At the HSE06 level, O vacancy near the amorphous ZrO2/amorphous SiO2 interface (distance to interface 2 = 1.3 Å, in a-ZrO2, Zr coordination number 3) (remark: one site in one model; shallow levels aren't counted; the defect moves or rebonds away from this site; a nearby site is lower; a lower state of another sort isn't counted; a lower structure may be missing) shows a stable charge with the Fermi level at the VBM of amorphous ZrO2 of 2 e and a stable charge with the Fermi level at the CBM of amorphous ZrO2 of 0.00 e.
At the TASK level, oxygen-vacancy–hydrogen complex near the interface of an amorphous ZrO2 film on amorphous Al2O3 (depth in a-Al2O3 = 1.9 Å, relative to interface 1) (remark: one site in one model; shallow levels aren't counted; the passivant doesn't stay bonded at the defect; includes a wider rearrangement of the stack) shows a stable charge with the Fermi level at the VBM of amorphous ZrO2 of 3 e and a stable charge with the Fermi level at the CBM of amorphous ZrO2 of 1 e.